{"compound": "HgCd2O3(10-14) surface", "space_group": "No. 166", "method": "DFT-r2SCAN", "surface energy [J/m²]": 0.5}
{"compound": "aluminum fluoride oxide", "space_group": "No. 62", "method": "DFT-HSE06", "computed band gap [eV]": 7.5}